[r²SCAN] AlB₃₁N₃₂ (P4̄3m, No. 215): bulk elastic modulus = 381 GPa
[r²SCAN] AgAl9P4Se8 (C2): bulk elastic modulus = 55 GPa
[GGA-PBEsol] Hf₃Sn₂B₃ (P6̄m2, No. 187): bulk elastic modulus = 150 GPa
[r²SCAN] Li2Ta5Os3Ir3Al2Sn3 (C2): bulk elastic modulus = 203 GPa
[r²SCAN] BiAuO2 (Pnma): bulk elastic modulus = 63 GPa
[r2SCAN+rVV10] Li2CuAs (F-43m): bulk elastic modulus = 70 GPa
[r2SCAN+rVV10] GeNbSe (C2/m, No. 12): bulk elastic modulus = 121 GPa
[r²SCAN] HfTeS (Pnma, No. 62): bulk elastic modulus = 102 GPa